Simulation summary

SrTiO3 [P4mm], electrons by HSE06 + spin-orbit coupling -> Seebeck coefficient at 900 K and a carrier concentration of 1e+18 cm⁻³ -732 uV/K, Seebeck coefficient at 900 K and a carrier concentration of 1e+19 cm⁻³ -534 uV/K, Seebeck coefficient at 900 K and a carrier concentration of 1e+20 cm⁻³ -341 uV/K, Seebeck coefficient at 900 K and a carrier concentration of 1e+21 cm⁻³ -168 uV/K
monoclinic AgScV₂O₇ [C2, #5], n-type conduction by HSE06 + spin-orbit coupling -> Seebeck coefficient at 900 K and a carrier concentration of 1e+18 cm⁻³ -811 uV/K, Seebeck coefficient at 900 K and a carrier concentration of 1e+19 cm⁻³ -612 uV/K, Seebeck coefficient at 900 K and a carrier concentration of 1e+20 cm⁻³ -414 uV/K, Seebeck coefficient at 900 K and a carrier concentration of 1e+21 cm⁻³ -220 uV/K
orthorhombic CaZn₃O₄ [Amm2, #38], n-type conduction by HSE06 + spin-orbit coupling -> Seebeck coefficient at 900 K and a carrier concentration of 1e+18 cm⁻³ -478 uV/K, Seebeck coefficient at 900 K and a carrier concentration of 1e+19 cm⁻³ -283 uV/K, Seebeck coefficient at 900 K and a carrier concentration of 1e+20 cm⁻³ -115 uV/K
tetragonal Sr₂BiGaO₆ [I4/m, #87], n-type conduction by HSE06 + spin-orbit coupling -> Seebeck coefficient at 900 K and a carrier concentration of 1e+18 cm⁻³ -485 uV/K, Seebeck coefficient at 900 K and a carrier concentration of 1e+19 cm⁻³ -290 uV/K, Seebeck coefficient at 900 K and a carrier concentration of 1e+20 cm⁻³ -120 uV/K
monoclinic Rb₂SiS₃ [C2/m, #12], n-type conduction by HSE06 + spin-orbit coupling -> Seebeck coefficient at 900 K and a carrier concentration of 1e+18 cm⁻³ -645 uV/K, Seebeck coefficient at 900 K and a carrier concentration of 1e+19 cm⁻³ -447 uV/K, Seebeck coefficient at 900 K and a carrier concentration of 1e+20 cm⁻³ -252 uV/K, Seebeck coefficient at 900 K and a carrier concentration of 1e+21 cm⁻³ -81 uV/K
Li4SeO5 [C2/c], holes by r2SCAN + spin-orbit coupling -> Seebeck coefficient at 900 K and a carrier concentration of 1e+18 cm⁻³ 824 uV/K, Seebeck coefficient at 900 K and a carrier concentration of 1e+19 cm⁻³ 626 uV/K, Seebeck coefficient at 900 K and a carrier concentration of 1e+20 cm⁻³ 428 uV/K, Seebeck coefficient at 900 K and a carrier concentration of 1e+21 cm⁻³ 232 uV/K
AgScSeS [R3m], holes by r2SCAN + spin-orbit coupling -> Seebeck coefficient at 900 K and a carrier concentration of 1e+18 cm⁻³ 602 uV/K, Seebeck coefficient at 900 K and a carrier concentration of 1e+19 cm⁻³ 414 uV/K, Seebeck coefficient at 900 K and a carrier concentration of 1e+20 cm⁻³ 238 uV/K, Seebeck coefficient at 900 K and a carrier concentration of 1e+21 cm⁻³ 123 uV/K
monoclinic ZnSO₄·H₂O [C2/c, #15], hole carriers by r2SCAN + spin-orbit coupling -> Seebeck coefficient at 900 K and a carrier concentration of 1e+18 cm⁻³ 789 uV/K, Seebeck coefficient at 900 K and a carrier concentration of 1e+19 cm⁻³ 591 uV/K, Seebeck coefficient at 900 K and a carrier concentration of 1e+20 cm⁻³ 394 uV/K, Seebeck coefficient at 900 K and a carrier concentration of 1e+21 cm⁻³ 203 uV/K